Computed values

DFT (r2SCAN) predicts that Ti3Rh5 (Pbam) has a ΔE_f of -0.84 eV per atom.

DFT (r2SCAN) predicts that the (10-1) Mg3MoN4 surface (P2/c) has an IP of 4.52 eV.

r2SCAN+rVV10 gives CuInSn2SiN4 (P-1) a cell volume per atom of 14.8 Å^3/atom.

r2SCAN+U gives Al2Mo4O9 (P-3) a cell volume per atom of 10.7 Å^3/atom.

DFT (r2SCAN) predicts that W3Be4B4 (I4/mmm) has a calculated band gap E_g of 0.00 eV.

DFT (r2SCAN) gives ZrRu2O6 (P-31m) a ΔE_f of -1.92 eV per atom.

r2SCAN+rVV10 gives MgCN2 (Cmcm) a volumetric mass density of 2.00 g/cm3 and an E_coh per atom of 5.48 eV per atom.

DFT (r2SCAN) gives TcAg2Zn (Fm-3m) a volumetric mass density of 9.68 g/cm3, a decomposition energy (negative if stable) of 521 meV atom⁻¹, an E_coh per atom of 2.90 eV per atom and a density of states at the Fermi level of 0.34 per eV per atom.

hybrid DFT (HSE06) predicts that AsCl5 (P4/nmm) has a calculated band gap E_g of 2.52 eV.

DFT (r2SCAN) gives GaTa3O9 (Amm2) (nonmagnetic calculation) a volumetric mass density of 7.41 g/cm3 and an E_coh per atom of 6.87 eV per atom.

r2SCAN+rVV10 gives W2S5 (P1) a volumetric mass density of 6.35 g/cm3, a decomposition energy (negative if stable) of 10 meV atom⁻¹ and an E_coh per atom of 5.37 eV per atom.

r2SCAN+rVV10 predicts that RhVS4 (P4_122) has a cell volume per atom of 18.0 Å^3/atom.

DFT (r2SCAN) gives the (10-12) surface of Hf2VRu3 (P-3m1) a surface formation energy of 2.38 J/m².

DFT (r2SCAN) predicts that BaAu2GeS4 (C222_1) has a calculated band gap E_g of 1.26 eV.

hybrid DFT (HSE06) predicts that MgV5O12 (P1) has a calculated direct band gap of 2.10 eV, a volumetric mass density of 3.23 g/cm3 and a decomposition energy (negative if stable) of 34 meV atom⁻¹.

r2SCAN+rVV10 gives ZrAu2AsP (P2_1/m) a cell volume per atom of 17.7 Å^3/atom.

DFT (r2SCAN) predicts that the (0001) SrCaNd2Co4 surface (P3m1) (alternative termination) has a surface formation energy of 0.50 J/m².

DFT (r2SCAN) gives SmAuAl3 (I4mm) a volumetric mass density of 7.17 g/cm3, a decomposition energy (negative if stable) of -43 meV atom⁻¹ and a density of states at the Fermi level of 0.22 per eV per atom.

r2SCAN+U predicts that GaTiO3 (Pca21) has a total magnetic moment per atom of 0.00 μ_B/atom.

DFT (r2SCAN) predicts that MgTa2O4 (Pnnm) (nonmagnetic calculation) has a ΔE_f of -2.72 eV per atom.

r2SCAN+rVV10 predicts that ZnHfRuO6 (P212121) has a total magnetic moment per atom of 0.22 μ_B/atom.

r2SCAN+U gives Cu3FeGaRh3O9 (P3m1) a cell volume per atom of 11.4 Å^3/atom.

r2SCAN+rVV10 predicts that HfNb2O7 (P-1) has a ΔE_f of -3.20 eV per atom.

DFT (r2SCAN) predicts that Cd2AuSbS4 (P-3m1) has a cell volume per atom of 26.2 Å^3/atom.